Simulation summary

## an adlayer of CH3O on Co/Si-terminated CoSi(100), 1.17 nm² cell
rev-vdW-DF2 results
remark: the surface itself rearranges; at best metastable in rev-vdW-DF2; may be far too high, as forms that rebuild the surface were set aside
work function at an adsorbate density of 12.8 nm⁻²: 3.04 eV
average Bader charge per adsorbate at a coverage of 12.8 nm⁻²: -0.78 e

## pseudomorphic Re on W(100), 1 monolayer
r2SCAN+rVV10 results
remark: the slab's magnetism may be an artefact
surface work function: 4.25 eV
nearest-neighbor distance from the first layer to substrate W: 2.59 Å
Bader charge per atom in the first layer: -0.55 e
magnitude of the Hirshfeld spin moment per top-layer atom: 0.01 μB
top-layer d-band centroid relative to the Fermi energy: -0.60 eV

## homoepitaxial W adatom layer on W(110), 1.14 nm² of surface per periodic cell
rev-vdW-DF2 results
work function at an adsorbate density of 0.9 nm⁻²: 4.57 eV
average Bader charge per adsorbate at a coverage of 0.9 nm⁻²: -0.18 e
work function at an adsorbate density of 14.1 nm⁻²: 4.99 eV
average Bader charge per adsorbate at a coverage of 14.1 nm⁻²: -0.07 e

## iridium monosilicide (IrSi) (#62), freestanding 0.83-nm-thick (100)-oriented thin film, slab of 9 atomic layers cleaved to leave Si 1.00 Å above the underlying Ir plane on each face
r2SCAN results
remark: this method missed its lab check on elements' work functions
Φ: 5.07 eV